Computed values

Within DFT-LDA, Sn<sub>2</sub>VS<sub>3</sub>Se<sub>3</sub> (space group No. 156) (-2% (0001) biaxial strain) is found to have a N(E) within ~0.2 eV of E<sub>F</sub> of 0.233 states/eV per atom, a degree of spin polarisation around E<sub>F</sub> of 53.58 % and a maximum local spin moment of 1.315 Bohr magnetons.

Within MACE-MPA-0 (machine-learned potential), Cr<sub>5</sub>Te<sub>8</sub> (space group No. 164) (under 2 GPa pressure) is found to have a volume per atom of 24.8 A^3/atom.

Within hybrid DFT (HSE06), Al<sub>2</sub>InAs<sub>2</sub>Sb (space group No. 44) (+1.6% strain applied along the [010] axis) is found to have a calculated smallest direct gap of 1.340 eV.

Ga<sub>3</sub>V (space group No. 223) (under 15 GPa pressure) was studied in MACE-MPA-0 (machine-learned potential) (remark: not the ground state), where its volume per atom equals 13.9 A^3/atom.

ordered Ga<sub>0.5</sub>Al<sub>1.5</sub>O<sub>3</sub> (space group No. 8) (-2% (100) biaxial strain) was studied in DFT (PBE), where its electron effective mass equals 0.35 m₀.

CaSn (space group Cmcm) (+2% uniaxial strain along [001], other dimensions held) was studied in DFT (PBE), where its N(E) within ~0.2 eV of E<sub>F</sub> equals 0.511 states/eV per atom, its energy relative to the unstrained structure equals 2.229 meV per atom and its uniaxial normal stress (compression negative) equals 1.321 GPa.

InSc<sub>2</sub>YN<sub>4</sub> (space group No. 119) (+2% (001) biaxial strain) was studied in LAK, where its calculated energy band gap equals 1.36 eV.

Within DFT (PBEsol), Ru<sub>2</sub>CaSrO<sub>6</sub> (space group No. 44) (-1.5% strain applied along the [100] axis) is found to have a volume per atom of 11.5 A^3/atom.

Within DFT (PBEsol), CoMnF<sub>4</sub> (space group No. 65) is found to have an E<sub>form</sub> of -1.96 eV per atom.

Within DFT (PBE), TiCrCuSe<sub>4</sub> (space group No. 46) (remark: doubtful: it includes the strain energy of another functional's geometry) is found to have an E<sub>form</sub> of -0.70 eV per atom.

A free-standing 2D crystal of ordered Ge<sub>0.5</sub>Sn<sub>0.5</sub>S<sub>2</sub> was studied in hybrid DFT (HSE06), where its calculated smallest direct gap equals 2.022 eV.

Within PBE+D3(BJ), ZnSn<sub>2</sub>CuO<sub>4</sub> (space group No. 129) is found to have an E<sub>form</sub> of -1.01 eV per atom.

MoWSe<sub>2</sub>Te<sub>2</sub> (space group No. 187) was studied in DFT-LDA, where its calculated energy band gap equals 0.56 eV.

Measurements on unstrained GaAs (F-43m) find a Poisson's ratio of 0.25, a longitudinal speed of sound of 5.09 km/s (298 K) and a transverse speed of sound of 3.35 km/s (single crystal, 300 K, piezoelectrically active shear mode). Measurements on unstrained GaAs (phase not stated) find a Debye temperature of 345 K (listed as high-temperature value). GaAs (space group No. 186) (cell parameters taken from InAs) was studied in RPBE (remark: doubtful), where its c<sub>44</sub> equals 23.31 GPa, its VRH Poisson's ratio equals -0.008, its longitudinal wave speed c<sub>L</sub> in a polycrystal equals 3.568 km/s, its isotropic aggregate V<sub>S</sub> equals 2.533 km/s and its elastic-constant Debye temperature T<sub>D</sub> equals 261.9 K.

TiCsCl<sub>3</sub> (space group No. 194) (-0.5% (0001) biaxial strain) was studied in DFT (PBE), where its N(E) within ~0.2 eV of E<sub>F</sub> equals 0.521 states/eV per atom, its degree of spin polarisation around E<sub>F</sub> equals 87.27 %, its energy relative to the unstrained structure equals 0.303 meV per atom and its average of the two in-plane principal stresses (tension taken as positive) equals -0.143 GPa.

Within optB88-vdW, HfSiC2 (space group P3m1) (on the lattice of TiSiC2) is found to have a calculated energy band gap of 0.64 eV.

Ge<sub>4</sub>SnSiN<sub>8</sub> (space group No. 160) (-0.5% (0001) biaxial strain) was studied in HSE06+D3(BJ), where its calculated energy band gap equals 2.83 eV.

Within MS2, NbVSe<sub>4</sub> (space group No. 65) (+1% (001) biaxial strain) is found to have a net magnetization of 0.27 Bohr magnetons per atom.

Within PET-MAD-S 1.6 (machine-learned potential), YLiCs<sub>2</sub>Cl<sub>6</sub> (space group No. 123) (ordering with P4/mmm symmetry, 67% of pairs unlike) is found to have a ΔE relative to the Fm-3m configuration of 43.60 meV per atom.

As measured, C (Fd-3m) has a bulk modulus of 442 GPa (diamond). Within DFT (PBE), diamond (C) is found to have a compression modulus of 436 GPa.

TiZr<sub>2</sub>HfO<sub>8</sub> (space group No. 21) (biaxially strained by +3% in the (001) plane, cell otherwise fixed) was studied in DFT (r2SCAN), where its electron effective mass equals 1.11 m₀.

ordered CdS<sub>0.6</sub>Se<sub>0.4</sub> (space group No. 160) (+1% (0001) biaxial strain) was studied in PBE0, where its calculated energy band gap equals 2.30 eV.

CuO<sub>2</sub> (space group No. 227) was studied in DFT (PBE), where its net magnetization equals 0.33 Bohr magnetons per atom.

SnTiCaSrO<sub>6</sub> (space group No. 47) was studied in DFT (PBEsol), where its maximum distance from Sr to its first-shell neighbors equals 2.812 Å.

PbBa (space group No. 63) (-1.6% (001) biaxial strain) was studied in MACE-MPA-0 (machine-learned potential), where its volume per atom equals 41.6 A^3/atom.

Within DFT (PBE), CoRhMoNb (space group No. 47) (under 7.5 GPa pressure) is found to have a calculated energy band gap of 0.00 eV.

V<sub>4</sub>MoN<sub>5</sub> (space group No. 166) (under 8 GPa pressure) was studied in DFT (PBEsol), where its cell length a equals 2.864 Å, its cell parameter along the c axis equals 36.18 Å, its density ρ equals 7.170 g/cm^3, its average nearest-neighbor distance ⟨d<sub>NN</sub>⟩ equals 2.027 Å and its average Mo-site bond length (6 nearest neighbors) equals 2.143 Å.

Within DFT (PBE), VPbO<sub>2</sub>S (space group No. 123) (under 3 GPa pressure) is found to have a cell length a of 3.886 Å, a cell parameter along the c axis of 4.850 Å, a density ρ of 7.305 g/cm^3, an average nearest-neighbor distance ⟨d<sub>NN</sub>⟩ of 2.200 Å, a shortest bond length from Pb to its first coordination sphere of 2.748 Å and a maximum distance from Pb to its first-shell neighbors of 2.748 Å.

Within PW91, a free-standing 2D crystal of SnTiSe<sub>4</sub> (+0.75% equibiaxial in-plane strain) (remark: doubtful) is found to have a N(E) within ~0.2 eV of E<sub>F</sub> of 0.228 states/eV per atom.

GeSi<sub>2</sub>O<sub>6</sub> (space group No. 15) was studied in DFT (PBE), where its average Ge-site bond length (6 nearest neighbors) equals 1.938 Å.

cubic BiLi<sub>3</sub> was studied in PET-MAD-S 1.6 (machine-learned potential), where its volume per atom equals 18.7 A^3/atom.

Within DFT (PBEsol), NiTiSi<sub>2</sub> (space group No. 123) (+1% strain applied along the [001] axis) is found to have a volume per atom of 12.5 A^3/atom.